When an isolated Ni adatom on strained Al(111) (in-plane εxx = εyy = −1.5%) is calculated with r2SCAN+rVV10, the distance to the nearest Al atom (at the easiest hop's saddle) is 2.24 Å, the height above the clean surface's outermost atom (at the easiest hop's saddle) is 1.50 Å and the magnitude of its Hirshfeld spin moment (at the easiest hop's saddle) is 0.00 μB.